Cs4U3NpS12 (cesium uranium neptunium sulfide) [Im-3m, #229] by r2SCAN+rVV10 → mean Bader charge (Cs) 0.81 e, mean Bader charge (U) 2.18 e, mean Bader charge (Np) 2.04 e, mean Bader charge (S) -0.99 e
CaYTi2O6 [Pc] by r2SCAN+U → mean Bader charge (Ca) 1.59 e, mean Bader charge (Y) 2.23 e, mean Bader charge (Ti) 2.21 e, mean Bader charge (O) -1.37 e
K2FeBr4 (potassium iron bromide) [P-1, #2] by r2SCAN+U+rVV10 → mean Bader charge (K) 0.86 e, mean Bader charge (Fe) 1.17 e, mean Bader charge (Br) -0.72 e
Cs2TlCl3 (cesium thallium chloride) [R-3c, #167] by r2SCAN+rVV10 → mean Bader charge (Cs) 0.85 e, mean Bader charge (Tl) 0.73 e, mean Bader charge (Cl) -0.81 e
ZnGeO3 [Pnma, #62] by r2SCAN meta-GGA → mean Bader charge (Zn) 1.38 e, mean Bader charge (Ge) 2.56 e, mean Bader charge (O) -1.31 e
Ti4PTe5 [C2/m, #12] by r2SCAN meta-GGA → mean Bader charge (Ti) 1.46 e, mean Bader charge (P) -1.87 e, mean Bader charge (Te) -0.79 e
Mo3PtB3 [Cmcm] by r2SCAN meta-GGA → mean Bader charge (Mo) 0.85 e, mean Bader charge (Pt) -0.99 e, mean Bader charge (B) -0.52 e
Ba-Sr-Ca compound BaSr2Ca6 [P4_2/mnm, #136] by r2SCAN meta-GGA → mean Bader charge (Ba) 0.58 e, mean Bader charge (Sr) 0.80 e
Ag2Sb3Te3Se2 [I4/mmm] by r2SCAN+rVV10 → mean Bader charge (Ag) 0.34 e, mean Bader charge (Sb) 0.55 e, mean Bader charge (Te) -0.36 e, mean Bader charge (Se) -0.63 e
Ta-Rh-Zn compound TaRh4Zn3 [P4/mmm, #123] by r2SCAN meta-GGA → mean Bader charge (Ta) 1.57 e, mean Bader charge (Rh) -0.70 e, mean Bader charge (Zn) 0.41 e
Bi2SiO5 [C2/c] by r2SCAN meta-GGA → mean Bader charge (Bi) 2.03 e, mean Bader charge (Si) 3.30 e, mean Bader charge (O) -1.47 e
Ho-Co-Ga compound Ho6Co2Ga [Immm, #71] by r2SCAN meta-GGA → mean Bader charge (Ho) 0.94 e, mean Bader charge (Co) -1.76 e, mean Bader charge (Ga) -2.12 e
Pt-Ag-Au compound Pt2Ag2Au5 [P-1, #2] by r2SCAN meta-GGA → mean Bader charge (Pt) -0.14 e, mean Bader charge (Ag) 0.30 e, mean Bader charge (Au) -0.06 e
MnH2Se2 [C2/m] by r2SCAN+rVV10 → mean Bader charge (Mn) 1.16 e, mean Bader charge (H) -0.01 e, mean Bader charge (Se) -0.58 e
Ra-Pd compound Ra4Pd [P2/m, #10] by r2SCAN+rVV10 → mean Bader charge (Ra) 0.44 e, mean Bader charge (Pd) -1.76 e
RbAgScCl6 [C2] by r2SCAN+rVV10 → mean Bader charge (Rb) 0.89 e, mean Bader charge (Ag) 0.86 e, mean Bader charge (Sc) 2.02 e, mean Bader charge (Cl) -0.63 e